First-principles data

Formula  Symmetry  System  Method  Result
BaSrSe2O6  R-3  -  PBEsol  wavenumber of the lowest-lying optical phonon at the Brillouin zone centre (negative if imaginary) 73.31 1/cm; mean electronic dielectric constant ε_∞ 3.300; n_∞ (orientational average) 1.817; signed birefringence (n_ε − n_ω) -0.154
Ru3Co2Al5  P2/m  -  PBEsol  wavenumber of the lowest-lying optical phonon at the Brillouin zone centre (negative if imaginary) 140.9 1/cm; electron-phonon coupling constant λ 0.258; mean free path l_e of conduction electrons at 300 K 10.58 nm
MgCd4S2Se3  No. 160  -  r²SCAN  wavenumber of the lowest-lying optical phonon at the Brillouin zone centre (negative if imaginary) 25.42 1/cm
MgTiSiO5  No. 9  -  r2SCAN+D3(BJ)  wavenumber of the lowest-lying optical phonon at the Brillouin zone centre (negative if imaginary) 81.66 1/cm; mean electronic dielectric constant ε_∞ 3.922; n_∞ (orientational average) 1.980
NaAgLiSb  No. 186  biaxially strained by +0.5% in the (0001) plane  PBEsol  wavenumber of the lowest-lying optical phonon at the Brillouin zone centre (negative if imaginary) 40.13 1/cm
TaMoRu3Rh3  No. 187  -  PET-OMAD-S (machine-learned potential)  wavenumber of the lowest-lying optical phonon at the Brillouin zone centre (negative if imaginary) 107.6 1/cm
L12 NbRu3  -  uniaxial ε_[001] = +2%, ε_⊥ = 0  PET-OMAD-S (machine-learned potential)  wavenumber of the lowest-lying optical phonon at the Brillouin zone centre (negative if imaginary) 138.1 1/cm
NaAgF6  No. 166  1.5 GPa  PBEsol  wavenumber of the lowest-lying optical phonon at the Brillouin zone centre (negative if imaginary) -62.29 1/cm; mean electronic dielectric constant ε_∞ 3.839; n_∞ (orientational average) 1.959
TiNbP2  No. 164  -  r²SCAN  wavenumber of the lowest-lying optical phonon at the Brillouin zone centre (negative if imaginary) 210.9 1/cm; ab-plane electron-phonon resistivity at 300 K 40.41 uOhm cm; ρ_ph(300 K) along c 31.74 uOhm cm; electron-phonon coupling constant λ 0.516; mean free path l_e of conduction electrons at 300 K 3.197 nm
CaAu2In  No. 123  -  r²SCAN  wavenumber of the lowest-lying optical phonon at the Brillouin zone centre (negative if imaginary) 30.38 1/cm
Zn4SeS2Te  No. 82  biaxially strained by +2% in the (100) plane  PBEsol  wavenumber of the lowest-lying optical phonon at the Brillouin zone centre (negative if imaginary) 70.71 1/cm; mean electronic dielectric constant ε_∞ 7.312; n_∞ (orientational average) 2.704
GaTeCl  No. 11  -  r2SCAN+D3(BJ)  wavenumber of the lowest-lying optical phonon at the Brillouin zone centre (negative if imaginary) 49.10 1/cm